Within PBEsol + transition-state theory with r2SCAN vibrations, PtAl2 in No. 225 (ideal stoichiometry) (remark: the same calculation in r2SCAN missed its lab check on diffusion in compounds; a lower path may exist) is found to have a local Arrhenius slope at 300 °C, as an activation energy, of the net-transport (not tracer) diffusivity of Pt of 2.87 eV, a log10 of the mass-transport (non-tracer) diffusion coefficient of Pt in cm²/s at 100 °C of -40.4, a log10 of the mass-transport (non-tracer) diffusion coefficient of Pt in cm²/s at 300 °C of -26.9 and a log10 of the mass-transport (non-tracer) diffusion coefficient of Pt in cm²/s at 400 °C of -23.1.